According to r2SCAN, tetragonal Pd5Fe4 (space group I4/mmm) has a net magnetization of 1.6 μB per atom. At the r2SCAN level, rhombohedral BaPtB2O6 (space group R-3) shows a net magnetization of 0.0 μB per atom. At the r2SCAN level, orthorhombic Ga3Zr2 (space group Fdd2) shows a net magnetization of 0.0 μB per atom. At the r²SCANh level, monoclinic AsSe2 (space group C2) shows a net magnetization of 0.0 μB per atom. According to r2SCAN, rhombohedral ordered Hg0.5Zn0.5S (space group R3m) has a net magnetization of 0.0 μB per atom. According to r²SCAN+rVV10, orthorhombic AlCdSbSe (space group I212121) has a net magnetization of 0.0 μB per atom. At the HSE06 level, hexagonal Be3BaO4 (space group P-62c) shows a net magnetization of 0.0 μB per atom. According to r2SCAN, orthorhombic ZnY2S (space group Cmcm) has a net magnetization of 0.0 μB per atom. According to r²SCAN+rVV10, tetragonal SnZn2Se4 (space group I-42m) has a net magnetization of 0.0 μB per atom. At the B3LYP level, tetragonal AlKTe2 (space group I4/mcm) shows a net magnetization of 0.0 μB per atom. At the r²SCAN+U level, orthorhombic W4VO12 (space group Fmm2) (remark: the magnetic order is undecided) shows a net magnetization of 0.0 μB per atom. According to r2SCAN, ε1-Cu3Ge (space group Pmmn) has a net magnetization of 0.0 μB per atom. According to r2SCAN, Zn3InGaO6 (space group R3m) has a net magnetization of 0.0 μB per atom. According to r2SCAN, tetragonal GaMnFe2 (space group P4/mmm) has a net magnetization of 2.0 μB per atom. According to r2SCAN, hexagonal Al3Mg2B10 (space group P6/mmm) has a net magnetization of 0.0 μB per atom. At the HSE06 level, orthorhombic Ti3Mg4O10 (space group Pbca) shows a net magnetization of 0.0 μB per atom. According to HSE06, rhombohedral Al2Mg3Se6 (space group R-3m) has a net magnetization of 0.0 μB per atom. At the HSE06 level, stannite copper cadmium germanium selenide shows a net magnetization of 0.0 μB per atom. At the r2SCAN level, eta-Zn3Ti3O shows a net magnetization of 0.0 μB per atom. At the r²SCAN+rVV10 level, rhombohedral AgSb3 (space group R-3m) shows a net magnetization of 0.0 μB per atom. According to HSEsol, monoclinic SnHgAg2TeS3 (space group Cm) has a net magnetization of 0.0 μB per atom. According to HSE06, tetragonal ordered Cd0.2Zn0.8Te (space group I-4) has a net magnetization of 0.0 μB per atom. At the HSE06 level, cubic ordered Sr0.25Ca0.75O (space group Pm-3m) shows a net magnetization of 0.0 μB per atom. At the r2SCAN level, tetragonal Cu5La2Ge3 (space group P4mm) shows a net magnetization of 0.0 μB per atom. According to r2SCAN, orthorhombic ZnZr3B (space group Cmcm) has a net magnetization of 0.0 μB per atom. According to r2SCAN, orthorhombic GaCa2Si3 (space group Imm2) has a net magnetization of 0.0 μB per atom. According to r2SCAN, AlB2-type Ga2Ca has a net magnetization of 0.0 μB per atom. According to r2SCAN, tetragonal ZnLaPO (space group P4/nmm) has a net magnetization of 0.0 μB per atom. At the r2SCAN level, hexagonal Al6Ga2Fe (space group P-62m) shows a net magnetization of 0.0 μB per atom. According to r²SCAN+rVV10, trigonal Na2Pt(OH)6 (sodium hexahydroxyplatinate(IV)) (space group P-3) has a net magnetization of 0.0 μB per atom. According to r²SCANh, monoclinic NiLi2O2F (space group C2/m) has a net magnetization of 0.0 μB per atom. According to r2SCAN, CsCu2TaSe4 (space group Ama2) has a net magnetization of 0.0 μB per atom.